formula	symmetry	system	functional	remark	mean atomic volume [Å³ per atom]
Nb3PtN	Pmmm	-	r2SCAN+SOC	-	14.8
YInSc2Te2	P4mm	+1.6% (001) biaxial strain	PBEsol	-	25.9
BeIn2SnAs2P2	C2	pressure: 1 GPa	LDA	-	22.7
ordered AlP0.25As0.25Sb0.5	Pmm2	-	PBEsol	-	25.3
Sc4In3GaO12	P-1	-	MACE-MPA-0 (machine-learned potential)	-	11.8
BaBeSiO4	Cm	-	MACE-MPA-0 (machine-learned potential)	-	14.1
BaFe2SbAs	I4mm	-	HSE06	doubtful: a missing or small moment may come from starting with too little spin, or none	20.9
TlInBr3	R3	-	r²SCAN	-	36.6